Calculated properties

HSE06 on r2SCAN geometries run on amorphous InGaZnO4, Zn atom (bonded to 5 O; 2.67 Å from the defect) at interstitial H (charge +1; as a hydroxyl; nearest metals Ga at 2.4 Å, Ga at 2.7 Å, Zn at 2.7 Å, Ga at 2.8 Å and Ga at 3.2 Å) (remark: such values missed their lab check; a learned potential made the glass; includes a lasting rearrangement of the glass) finished: C_Q (e²qQ/h) of ⁶⁷Zn = -11.5 MHz